Calculated properties

compound  symmetry  system  theory  vibrational energy ħω of Br in the fixed host (lowest of three modes) [meV]  vibrational energy ħω of Br in the fixed host (middle of three modes) [meV]  vibrational energy ħω of Br in the fixed host (highest of three modes) [meV]
RhSi (rhodium silicide)  Pnma  V_Si–Br complex, Br coordination: 6 Rh + 4 Si  DFT-r2SCAN  21  22  25